| Compound | Case | Functional | Remark | Overall ΔE per removed atom [eV] |
|---|---|---|---|---|
| fluorinated monoclinic ZrO2(-111), with 18.0 F per nm² | reaction Zr* + 4 F* + 3 SiBr4(g) → Zr vacancy + ZrFBr3(g) + 3 SiFBr3(g) at a top Zr atom (originally bonded to 6 F; already out on the surface, 6.4 Å from its lattice site), in a rebuilt form of the surface, 1.33 nm² cell | r2SCAN+rVV10 | this method missed its lab check on which materials etch; the surface has many rebuilt forms, and lower ones may exist; the surface is metastable, as it has a lower form | 1.41 |
| amorphous-phase ZrF₄ | reaction Zr* + 4 F* + 4 SiBr4(g) → Zr vacancy + ZrBr4(g) + 4 SiFBr3(g) at a top Zr atom (originally bonded to 6 F), cell area 1.39 nm² | HSE06-D3(BJ)//r2SCAN+rVV10 | r2SCAN+rVV10 missed its lab check on which materials etch; one site of one small amorphous model | 1.52 |
| (100) facet of HfF₄ | reaction Hf* + 4 F* + 3 H2O(g) → Hf vacancy + HfF(OH)3(g) + 3 HF(g) at a top Hf atom (originally bonded to 6 F), cell area 1.52 nm² | rev-vdW-DF2//r2SCAN+rVV10 | r2SCAN+rVV10 missed its lab check on which materials etch | 4.26 |